Calculations on thermal ALD of Ir on Ir(111) from Ir(EtCp)(CO)2, then CH3CH(CH3)OH (doses: 10 Pa for 2 s then 100 Pa for 10 s, with 5 s purges) with a mean-field microkinetic model on rev-vdW-DF2 (worse than guessing on published processes) (remark: this model missed its lab check; the precursor already loosens a ligand as it lands; the model has no sink for the precursor's carbon, so any that stays limits growth; no growth of Ir, with solid C favoured; that may be false, as this functional puts deposition too far uphill) yield a net Ir atom uptake per ALD cycle at 100 °C of 0.00 atoms/nm².
Calculations on thermal ALD of IrSi on Si-terminated IrSi(011) (axes b < a < c) from Ir(CH2CHCH2)(CO)3, then SiH3Cl (doses: 10 Pa for 2 s then 100 Pa for 10 s, with 5 s purges) with a mean-field microkinetic model on optB88-vdW//rev-vdW-DF2 (worse than guessing on published processes) (remark: this model missed its lab check; growth from the precursor alone may be false; the model has no sink for the precursor's carbon, so any that stays limits growth; some by-products' volatility is assumed; unlimited, CVD-like growth from an endless supply of gas, with solid C favoured) yield a net Ir atom uptake per ALD cycle at 400 °C of 640 atoms/nm² and a net Si atom uptake per ALD cycle at 400 °C of 690 atoms/nm².